DFT results

When an O atom (bonded to 1 Ga and 2 Zn at 1.83 to 1.92 Å) in amorphous InGaZnO4 (cooled at 270 K/ps) (defect-free, quenched sample 1) is calculated with r²SCAN with semicore states (remark: such values missed their lab check; a learned potential made the glass), the ¹⁷O quadrupolar coupling constant C_Q is 4.81 MHz.